Task: estimate the HSE06 hybrid DFT result for a defect pair of Mn replacing Ga and a N interstitial in GaN (charge 0, spin 5/2, about C1 symmetry, nucleus: Mn with 5 N at 1.89 to 2.07 Å, part of the defect and with the most spin) (remark: transition-metal guests' couplings missed their lab check; a state with opposed spins is lower; not HSE06's ground state; the orbital term is left out, and may be large).
Answer: lowest-magnitude ⁵⁵Mn principal HFCC A<sub>ii</sub> -57.5 MHz, ⁵⁵Mn principal hyperfine coupling constant of intermediate magnitude -85.3 MHz, strongest principal component of the manganese-55 hyperfine interaction -124 MHz and core-polarisation part of the ⁵⁵Mn Fermi contact term -191 MHz